Computed values

potassium lead tin chloride (K$_2$PbSnCl$_6$) (space group P2$_1$/c, #14); r²SCAN+rVV10; shear modulus G 8 GPa; elastic modulus 21 GPa
titanium oxide (Ti$_3$O) (space group P6$_3$22, #182); DFT-r2SCAN; shear modulus G 64 GPa; elastic modulus 170 GPa
ThPt$_3$ intermetallic (space group R$\bar{3}$m, #166); DFT-r2SCAN; shear modulus G 66 GPa; elastic modulus 179 GPa
calcium carbide (Ca$_2$C$_3$) (space group Pa$\bar{3}$, #205); r²SCAN+rVV10; shear modulus G 23 GPa; elastic modulus 61 GPa
ZrNi$_4$Cu intermetallic (space group F$\bar{4}$3m, #216); DFT-r2SCAN; shear modulus G 90 GPa; elastic modulus 234 GPa
molybdenum osmium boride (MoOsB$_4$) (space group Pmmn, #59); DFT-r2SCAN; shear modulus G 267 GPa; elastic modulus 630 GPa
potassium thallium telluride (KTlTe$_2$) (space group I4/mcm, #140); r²SCAN+rVV10; shear modulus G 13 GPa; elastic modulus 32 GPa
Ag20Bi3RuF32 (space group I-42m); DFT-r2SCAN; shear modulus G 5 GPa; elastic modulus 15 GPa
Ti$_4$Ru$_2$RhBi$_2$ intermetallic (space group I4/mmm, #139); DFT-r2SCAN; shear modulus G 31 GPa; elastic modulus 80 GPa
rhodium vanadium sulfide (RhV$_4$S$_8$) (space group P$\bar{1}$, #2); DFT-r2SCAN; shear modulus G 49 GPa; elastic modulus 120 GPa
Bi$_4$Ge$_3$O$_{12}$ (space group I$\bar{4}$3d, #220); r²SCAN+rVV10; shear modulus G 47 GPa; elastic modulus 113 GPa
La$_3$Co$_4$Si$_2$B$_2$Br (space group P4/mmm, #123); DFT-r2SCAN; shear modulus G 39 GPa; elastic modulus 100 GPa
La2Ti3O9 (space group C2/m); r²SCAN+rVV10; shear modulus G 99 GPa; elastic modulus 255 GPa
Ta2WC3 (space group P63mc); DFT-PBEsol; shear modulus G 242 GPa; elastic modulus 594 GPa
palladium hydride (Pd$_8$H$_7$) (space group Fm$\bar{3}$m, #225); DFT-r2SCAN; shear modulus G 41 GPa; elastic modulus 114 GPa
K$_3$HgInTeS$_3$ (space group P2$_1$/c, #14); DFT-r2SCAN; shear modulus G 8 GPa; elastic modulus 22 GPa
Rb2ZrTi2O7 (space group P21/m); DFT-r2SCAN; shear modulus G 36 GPa; elastic modulus 94 GPa
scandium chromium oxide (Sc$_2$Cr$_3$O$_{12}$) (space group R$\bar{3}$, #148); r²SCAN+rVV10; shear modulus G 13 GPa; elastic modulus 32 GPa
ErMo15C8 (space group Cm); DFT-r2SCAN; shear modulus G 146 GPa; elastic modulus 374 GPa
B1 BeO; DFT-r2SCAN; shear modulus G 159 GPa; elastic modulus 397 GPa; vs experiment: BeO (P63mc): Young's modulus = 310 GPa (ceramic); BeO (bromellite, P63mc): shear modulus = 161.8 GPa (ultrasonic)
tungsten nitride (WN$_2$) (space group Pa$\bar{3}$, #205); DFT-r2SCAN; shear modulus G 91 GPa; elastic modulus 251 GPa
cesium yttrium oxide (CsY$_{10}$O$_{10}$) (space group I4/mmm, #139); r²SCAN+rVV10; shear modulus G 21 GPa; elastic modulus 55 GPa
ScIrAl$_2$ intermetallic (space group Fm$\bar{3}$m, #225); r²SCAN+rVV10; shear modulus G 57 GPa; elastic modulus 153 GPa
Mg2TaN3 (space group Cmcm); DFT-r2SCAN; shear modulus G 81 GPa; elastic modulus 207 GPa
K2H6C3(HCO3)2 (space group C2/c); r²SCAN+rVV10; shear modulus G 10 GPa; elastic modulus 27 GPa
rhenium iodide (ReI$_3$) (space group Pmmn, #59); r²SCAN+rVV10; shear modulus G 11 GPa; elastic modulus 27 GPa
ThB$_2$O$_5$ (space group P2$_1$/c, #14); DFT-r2SCAN; shear modulus G 93 GPa; elastic modulus 241 GPa
barium copper oxide (Ba$_2$Cu$_3$O$_5$) (space group Cmmm, #65); r²SCAN+U; shear modulus G 50 GPa; elastic modulus 129 GPa
Al$_4$GeO$_8$ (space group C2/m, #12); DFT-r2SCAN; shear modulus G 109 GPa; elastic modulus 276 GPa
Hf$_2$IrHg intermetallic (space group P4/nmm, #129); DFT-r2SCAN; shear modulus G 44 GPa; elastic modulus 119 GPa
SiAs$_2$Te$_4$ (space group P4$_2$/m, #84); r²SCAN+rVV10; shear modulus G 5 GPa; elastic modulus 13 GPa
PdPt$_3$Pb$_4$ intermetallic (space group P2$_1$/m, #11); DFT-r2SCAN; shear modulus G 23 GPa; elastic modulus 63 GPa